Computed values

r²SCAN ΔSCF on r²SCAN+rVV10 geometries gives a C atom (bonded to H and 2 C, and to 3 W of the surface) of intact adsorbed Mo(C6H6)2 on adsorbate-free W(110) (θ = 0.88 nm⁻²) (remark: its lab check passed, but had no case like this; partly dissociated, with a bond stretched by over 18%) a C 1s binding energy (referenced to the Fermi level, calibrated to one measured line) of 284.88 eV.
DFT-LDA predicts that monoclinic (P21/c) HfO2 with Mg on 3.12% of the cation sites and Ta on 6.25% of the cation sites (stress-free, one quasi-random Hf29Ta2MgO64 cell) has a ⟨ε^S⟩, static relative permittivity of 17.9, a lowest principal low-frequency permittivity at constant strain, electronic plus ionic of 14.6, an intermediate principal value of the clamped static dielectric tensor of 18.6 and an ε_max^S (static, largest principal value) of 20.6.
HSE06 ΔSCF on r²SCAN+rVV10 geometries predicts that a Ga atom (in CH4GaO; bonded to O and C, and to 2 O of the surface) of the adsorbed product of the step O-GaMe2* + H2O → O-GaMe(OH)* + CH4 (earlier: GaMe3 binds at O-H and loses Me as CH4) on hydroxylated bixbyite In₂O₃(111) surface with 3.4 bridging OH groups per nm² (θ = 0.56 nm⁻²) (remark: not checked against measurements; the product may have lower forms) has a chemical shift of the Ga 2p3/2 binding energy referenced to Ga bonded to 3 C in trimethylgallium (TMG) vapor of -1.52 eV.
r2SCAN meta-GGA gives an O atom (bonded to 1 In, 1 Ga and 1 Zn; 3.95 Å from the defect) at an O vacancy (charge +2; the missing O was bonded to 1 In, 1 Ga and 1 Zn; nearest metals Zn at 1.9 Å, In at 2.2 Å, Zn at 2.5 Å, Ga at 3.1 Å and Zn at 3.4 Å) in non-crystalline InGaZnO₄ formed by cooling at 270 kelvin per picosecond (remark: not checked against measurements; a learned potential made the glass; includes a lasting rearrangement of the glass; without the cell's charged background, about 0.2 eV higher per unit of positive charge; with the core hole its sign may differ) an O 1s XPS binding energy shift (initial-state approximation) referenced to the mean of all O sites in the defect-free film of 0.31 eV and an initial-state oxygen 1s core-electron binding energy minus that of the same atom without the defect of -0.21 eV.
optB88-vdW//rev-vdW-DF2 predicts that TiCl₄ on Al-terminated Al₃Ti(110) with 17.1 H atoms per nm² preadsorbed (in-plane cell area 1.4 nm²) (remark: the same calculation in rev-vdW-DF2 missed its lab check on clean surfaces; an adsorbed state may be short-lived; the search may have missed a lower arrangement of the layer) has a chemisorption or physisorption energy (negative if bound) of -1.44 eV.
rev-vdW-DF2 gives the formation of Al(CH₃CH(CH₂)CH₃)* and F* from Al(CH₃CH(CH₂)CH₃)F* on the Al-terminated (100) facet of NiAl (remark: this method puts whole depositions too far uphill) a ΔE of reaction with adsorbates at infinite separation of -0.38 eV.
r²SCAN+rVV10 predicts that the reaction O-Hf(OtBu)3* + H2O → O-Hf(OH)(OtBu)2* + tBuOH (co-reactant's ligand exchange; following O-H* + Hf(OtBu)4 → O-Hf(OtBu)3* + tBuOH; the grafted Hf is bonded to two O of the surface) on hydroxylated m-HfO₂(1̄11) with 2.3 terminal and 2.3 bridging OH groups per nm² (A = 1.31 nm² per surface cell) (remark: the saddle may be that of another motion) has a net charge of the reacting H atom from Bader analysis of the transition state of 0.62 e.
HSE06 hybrid DFT predicts that a defect pair of C replacing O and Si replacing Al in sapphire (alumina) (charge +2, spin 1/2, about C1 symmetry, nucleus: Al with 5 O at 1.84 to 1.98 Å and 1 C at 2.09 Å, 2.09 Å from the atom with the most spin) (remark: the isotropic part lacks core polarization) has a ²⁷Al isotropic hyperfine coupling constant of 29.7 MHz and a ²⁷Al dipolar hyperfine coupling b (A_∥ = a_iso + 2b) of 6.21 MHz.
r²SCAN+rVV10//rev-vdW-DF2 gives the formation of C* and OH* from CH* and O* on the Ir(100) facet (remark: not checked against measurements) a ΔE of reaction with adsorbates at infinite separation of 0.00 eV.
ωB97X-D3(BJ) gives the gas-phase abstraction Ru(MeCp)2 + O → Ru(cyclo[C(CH2)CHCHCHCH])(MeCp) + OH a S(TS) − S(separated reactants) at 298 K and 1 bar on the triplet path of -112.0 J/(mol K) and a ΔZPE‡ relative to separated reactants (triplet path) of -14.7 kJ mol⁻¹.
B2GP-PLYP-D3(BJ)//ωB97X-D3(BJ) predicts that the gas-phase ion-pair formation e⁻ + NbF4(OiPr) → NbF4⁻ + OiPr⁺ (rearranged) + e⁻ (remark: not checked against measurements) has a thermochemical threshold at 0 K of 8.22 eV.
r2SCAN meta-GGA gives a Ga atom (bonded to 5 O; 3.82 Å from the defect) at an O vacancy holding one H (charge -1; as H on metal; the missing O was bonded to 1 In and 2 Ga; nearest metals Ga at 1.9 Å, In at 2.0 Å, Ga at 2.5 Å, Zn at 2.7 Å and In at 3.1 Å) in amorphous multicomponent oxide with In, Ga and Zn cations in a mole ratio of 1:2:1 (remark: such values missed their lab check; a learned potential made the glass; metals trap two of the electrons, and in HSE06 such forms are almost never as stable as charge +1; includes a lasting rearrangement of the glass) a ⁷¹Ga quadrupolar coupling constant C_Q of 19.4 MHz and a quadrupole asymmetry parameter η of 0.10.
r²SCAN+rVV10 gives rock salt ZnO with Na on 25% of the cation sites and Al on 25% of the cation sites (stress-free, one quasi-random Zn24Na12Al12O48 cell) a cell volume per cation of 19.14 Å^3.
r2SCAN meta-GGA gives a Ga atom (with a share of the trapped electrons; neighbours O at 1.85, 1.89 and 1.95 Å; nearest metal In at 2.53 Å; 4.82 Å from the defect) at interstitial H (charge -1; as a hydroxyl; nearest metals Ga at 2.2 Å, Ga at 2.4 Å, In at 2.7 Å, In at 3.0 Å and Ga at 3.2 Å) in amorphous In-Ga-O with In:Ga = 1:5 (remark: a learned potential made the glass; metals trap two of the electrons, and in HSE06 such forms are almost never as stable as charge +1; includes a lasting rearrangement of the glass) a number of s electrons gained within the atom's sphere on introducing the defect of 0.12.
optB88-vdW//rev-vdW-DF2 predicts that the formation of HiPr-amd* and HCOO* from iPr-amd* and HCOOH* on the Co(0001) facet (HiPr-amd: N,N'-diisopropylacetamidine, iPr-amd: N,N'-diisopropylacetamidinate) (remark: not checked against measurements) has a ΔE of reaction with adsorbates at infinite separation of -0.49 eV.
PBEsol on HSE06 geometries predicts that a defect pair of La replacing Hf and H at an interstitial site in hafnon (hafnium silicate) (charge +2, spin 1, about C1 symmetry, nucleus: Hf with 8 O at 2.03 to 2.30 Å, 2.09 Å from the atom with the most spin) (remark: the defect's images may have set the spin's place; the isotropic part lacks core polarization) has a ¹⁷⁷Hf isotropic hyperfine parameter a_iso of -6.33 MHz and a ¹⁷⁷Hf anisotropic hyperfine parameter b (A∥ = a + 2b) of -0.23 MHz.
r²SCAN ΔSCF on r²SCAN+rVV10 geometries gives a surface O atom (bonded to 4 La; 0.7 Å below the adsorbate-free surface's top heavy atom) beside intact adsorbed hexafluoroacetylacetone (enol) on bare h-La₂O₃(0001) (θ = 0.83 nm⁻²) (remark: its lab check passed, but had no case like this; a little less sure, as it converged slowly) a BE(O 1s) relative to E_vac of the surface prior to adsorption (single-line experimental calibration) of 533.05 eV.
LAK on r²SCAN geometries gives an O atom (bonded to 2 In and 2 Zn; 3.28 Å from the defect) at interstitial H (charge -1; as a hydroxyl; nearest metals Ga at 2.5 Å, In at 2.6 Å, In at 2.7 Å, Zn at 2.8 Å and In at 2.8 Å) in amorphous multicomponent oxide with In, Ga and Zn cations in a mole ratio of 3:1:1 (remark: such values missed their lab check; a learned potential made the glass; it may ionize in a larger cell; metals trap two of the electrons, and in HSE06 such forms are almost never as stable as charge +1) a C_Q(¹⁷O) of 2.48 MHz.
transition-state theory with Eckart tunneling on PW6B95-D3(BJ)//ωB97X-D3(BJ) predicts that the gas-phase ligand exchange Ni(acac)2 + AlH(CH3)2 → NiH(acac) + Al(acac)(CH3)2 (acac: acetylacetonate) (remark: not checked against measurements; in ωB97M-V at 300 °C it's limited by collisions, so only an upper bound; a ground state's spin is unsure; overstated, as the saddle lies below the reactants; a second search found a slower path, over a saddle) has a log10 rate constant (cm3 molecule-1 s-1, 100 °C, high-P limit) of -9.5, a log10 rate constant (cm3 molecule-1 s-1, 200 °C, high-P limit) of -9.4, a log10 rate constant (cm3 molecule-1 s-1, 300 °C, high-P limit) of -9.4 and a log10 rate constant (cm3 molecule-1 s-1, 400 °C, high-P limit) of -9.4.
TASK on r²SCAN geometries gives heavily Sn-doped InN (P6₃mc) at a doping level of 8.9×10²⁰ cm⁻³ (2.78% of In replaced) (periodically doped with neutral impurities, r2SCAN cell parameters from before doping, excluding SOC) (remark: the same calculation in HSE06 missed its lab check) a calculated band-gap change ΔE_g for jellium electron doping of the pure host to the same carrier concentration of -0.047 eV, an optical band gap widening (undoped host, same electron concentration, jellium background) of 1.662 eV, a m*_e,opt of the undoped host at matched carrier density with jellium compensation of 0.391 m_0 and an unscreened plasma frequency of the undoped host with the same number of electrons in a jellium background of 1.77 eV.
r²SCAN on HSE06 geometries gives W on Al's site in wurtzite AlN (P63mc) (charge +2, spin 1/2, about Cs symmetry, nucleus: Al with 4 N at 1.87 to 1.96 Å, 3.23 Å from the atom with the most spin) a quadrupole coupling constant C_Q(²⁷Al) of 6.02 MHz and a site spin magnetisation (Voronoi-cell integration) of 0.013 electrons.
r²SCAN on HSE06 geometries gives a defect pair of Si replacing Zr and interstitial O in monoclinic zirconia (No. 14) (charge +1, spin 1/2, about C1 symmetry, nucleus: O with 1 O at 1.32 Å and 2 Zr at 2.24 to 2.55 Å, 1.32 Å from the atom with the most spin) an e²qQ/h for ¹⁷O of -15.0 MHz and a site spin magnetisation (Voronoi-cell integration) of 0.332 electrons.
rev-vdW-DF2//r²SCAN+rVV10 predicts that N/Ge(100)-(2×1) (atomic adsorption, each dimer precovered with one SH and one H, all SH on one side of the row) (θ = 0.78 nm⁻²) (remark: not checked against measurements; at best metastable, as a reacted form is lower in r2SCAN+rVV10; a bond of the surface opens) has an E_slab+ads − E_slab − E_ads,free of -3.65 eV and an E(adsorbate/surface) − E(surface) − ½E(N₂) of 1.51 eV.
harmonic transition-state theory on r²SCAN+rVV10//rev-vdW-DF2 gives the reaction Si2Cl6* → 2 SiCl3* on Co/Si-terminated CoSi(100) precovered with 2.6 Me-amd per nm² (1.56 nm² cell, Me-amd: N,N'-dimethylacetamidinate) (remark: the same calculation in rev-vdW-DF2 missed its lab check on clean surfaces' barriers; the barrier may be too high, as the path starts above the reactants' lowest state; the barrier may be too low, as DFT didn't follow the whole path; the slab's lower magnetic state isn't used; may be too fast, as any rise to the separated fragments isn't counted) a base-10 logarithm of the forward reaction rate constant in s⁻¹ at 200 °C of -3.4, a base-10 logarithm of the forward reaction rate constant in s⁻¹ at 300 °C of -0.3, a base-10 logarithm of the forward reaction rate constant in s⁻¹ at 400 °C of 1.8 and a base-10 logarithm of the reaction probability per incident gas molecule at 300 °C, if not blocked by the layer of -6.1.